First-principles data

C$_6$Ta$_3$Ti$_2$W (space group P$\bar{1}$), neutral missing C atom (V$_\text{C}$) (next to 3 Ta and 3 Ti), 24-atom supercell by PBEsol => DOS within ~0.4 eV of E$_F$ 0.339 states/eV per atom